Calculated properties

According to rev-vdW-DF2, SiH2(ads) on CoSi2(110) with Co/Si termination has a shortest Si–Co bond length between adsorbate and surface of 2.26 Å, a shortest bond from adsorbate Si to surface Si of 2.44 Å, a shortest H–Co bond length between adsorbate and surface of 1.60 Å and a longest Si-H bond length in the adsorbate of 1.76 Å.